formula & space group & functional & result \\
\hline
Cl$_4$I$_2$Rb$_2$Te & C2/m, no. 12 & r2SCAN+rVV10 & lowest zone-centre optical mode frequency 32 cm^-1; wavenumber of the highest vibrational mode at the Brillouin zone center with TO–LO splitting 278 cm^-1 \\
NaPa3O8 & I4/mmm & r2SCAN+rVV10 & lowest zone-centre optical mode frequency 118 cm^-1; wavenumber of the highest vibrational mode at the Brillouin zone center with TO–LO splitting 675 cm^-1 \\
BaLiP & P6$_3$/mmc, no. 194 & r2SCAN+rVV10 & lowest zone-centre optical mode frequency 64 cm^-1; wavenumber of the highest vibrational mode at the Brillouin zone center with TO–LO splitting 398 cm^-1; average polar-mode frequency ⟨ω⟩ 126 cm^-1 \\
In$_3$P$_3$S$_4$Sn$_4$ & P1, no. 1 & r2SCAN+rVV10 & lowest zone-centre optical mode frequency 17 cm^-1; wavenumber of the highest vibrational mode at the Brillouin zone center with TO–LO splitting 345 cm^-1 \\
tetragonal CsPb2Cl5 & I4/mcm & r2SCAN+rVV10 & lowest zone-centre optical mode frequency 32 cm^-1; wavenumber of the highest vibrational mode at the Brillouin zone center with TO–LO splitting 221 cm^-1 \\
CaV$_2$O$_6$ (calcium metavanadate) & C2/m, no. 12 & r2SCAN+rVV10 & lowest zone-centre optical mode frequency 101 cm^-1; wavenumber of the highest vibrational mode at the Brillouin zone center with TO–LO splitting 1045 cm^-1 \\
AlPO$_4$ (aluminum phosphate) & Cc, no. 9 & r2SCAN+rVV10 & lowest zone-centre optical mode frequency 27 cm^-1; wavenumber of the highest vibrational mode at the Brillouin zone center with TO–LO splitting 1244 cm^-1 \\
CuK$_2$P & Cmcm, no. 63 & r2SCAN+rVV10 & lowest zone-centre optical mode frequency 81 cm^-1; wavenumber of the highest vibrational mode at the Brillouin zone center with TO–LO splitting 375 cm^-1 \\
CHg$_2$NS & C2/m, no. 12 & r2SCAN+D4 & lowest zone-centre optical mode frequency 19 cm^-1; wavenumber of the highest vibrational mode at the Brillouin zone center with TO–LO splitting 2148 cm^-1 \\
AgCl$_6$Cs$_2$La & Fm$\bar{3}$m, no. 225 & r2SCAN+rVV10 & lowest zone-centre optical mode frequency -32 cm^-1; wavenumber of the highest vibrational mode at the Brillouin zone center with TO–LO splitting 297 cm^-1 \\
LiGaCl4 & I-4 & r2SCAN+rVV10 & lowest zone-centre optical mode frequency 70 cm^-1; wavenumber of the highest vibrational mode at the Brillouin zone center with TO–LO splitting 410 cm^-1; average polar-mode frequency ⟨ω⟩ 150 cm^-1 \\
KO$_8$P$_2$Ta & C2/m, no. 12 & r2SCAN+rVV10 & lowest zone-centre optical mode frequency 68 cm^-1; wavenumber of the highest vibrational mode at the Brillouin zone center with TO–LO splitting 1303 cm^-1 \\
LiAlSiSe$_{4}$ & I222 & r2SCAN+rVV10 & lowest zone-centre optical mode frequency 59 cm^-1; wavenumber of the highest vibrational mode at the Brillouin zone center with TO–LO splitting 476 cm^-1; average polar-mode frequency ⟨ω⟩ 233 cm^-1 \\
F$_6$HfMg & R$\bar{3}$, no. 148 & r2SCAN+rVV10 & lowest zone-centre optical mode frequency 114 cm^-1; wavenumber of the highest vibrational mode at the Brillouin zone center with TO–LO splitting 646 cm^-1 \\
KNaTe$_2$ & P6$_3$/mmc, no. 194 & r2SCAN+rVV10 & lowest zone-centre optical mode frequency 12 cm^-1; wavenumber of the highest vibrational mode at the Brillouin zone center with TO–LO splitting 186 cm^-1 \\
RbBr$_3$ (rubidium tribromide) & Cmcm, no. 63 & r2SCAN+rVV10 & lowest zone-centre optical mode frequency -38 cm^-1; wavenumber of the highest vibrational mode at the Brillouin zone center with TO–LO splitting 228 cm^-1 \\
AgH$_3$Li$_4$ & R$\bar{3}$m, no. 166 & vdW-DF3-opt2 & lowest zone-centre optical mode frequency 62 cm^-1; maximum zone-center phonon frequency without the nonanalytic correction 1046 cm^-1 \\
AuPRb & C2/m, no. 12 & r2SCAN+rVV10 & lowest zone-centre optical mode frequency 58 cm^-1; wavenumber of the highest vibrational mode at the Brillouin zone center with TO–LO splitting 385 cm^-1 \\
CCl$_4$Lu$_2$N$_2$ & C2/m, no. 12 & r2SCAN+D4 & lowest zone-centre optical mode frequency 36 cm^-1; wavenumber of the highest vibrational mode at the Brillouin zone center with TO–LO splitting 2187 cm^-1 \\
MgMoTeO$_6$ (magnesium telluromolybdate) & P2$_1$2$_1$2, no. 18 & r2SCAN+rVV10 & lowest zone-centre optical mode frequency 60 cm^-1; wavenumber of the highest vibrational mode at the Brillouin zone center with TO–LO splitting 985 cm^-1; lowest principal static relative permittivity 6.48 \\
CdGaInTe$_4$ & I$\bar{4}$, no. 82 & r2SCAN+rVV10 & lowest zone-centre optical mode frequency 48 cm^-1; wavenumber of the highest vibrational mode at the Brillouin zone center with TO–LO splitting 222 cm^-1 \\
sulvanite (Cu$_3$S$_4$V) & - & r2SCAN+rVV10 & lowest zone-centre optical mode frequency 92 cm^-1; wavenumber of the highest vibrational mode at the Brillouin zone center with TO–LO splitting 459 cm^-1 \\
BaN$_2$Zr & P4/nmm, no. 129 & r2SCAN+rVV10 & lowest zone-centre optical mode frequency 81 cm^-1; wavenumber of the highest vibrational mode at the Brillouin zone center with TO–LO splitting 753 cm^-1; average polar-mode frequency ⟨ω⟩ 112 cm^-1 \\
LiSSe$_6$SiY$_3$ & P6$_3$, no. 173 & r2SCAN+rVV10 & lowest zone-centre optical mode frequency 48 cm^-1; wavenumber of the highest vibrational mode at the Brillouin zone center with TO–LO splitting 528 cm^-1; average polar-mode frequency ⟨ω⟩ 124 cm^-1 \\